{"formula": "half-Heusler LuNiSb", "sg": "F-43m", "xc": "GGA-PBE", "magnetic moment per atom [μ_B/atom]": 0.00}
{"formula": "KSn₂I₅", "sg": "No. 140", "xc": "r2SCAN+rVV10", "enthalpy of formation [eV/atom]": -0.81}
{"formula": "Cr₃GaN", "sg": "No. 115", "xc": "r²SCAN", "crystallographic density Dx [g/cm3]": 6.35, "E_compound − E_competing phases [meV/atom]": 41, "cohesive energy [eV/atom]": 3.97, "density of states at the Fermi level [per eV per atom]": 0.48}
{"formula": "Ta₂Ni₂Ru", "sg": "No. 139", "xc": "r²SCAN", "crystallographic density Dx [g/cm3]": 13.77, "cohesive energy [eV/atom]": 6.65, "density of states at the Fermi level [per eV per atom]": 0.65}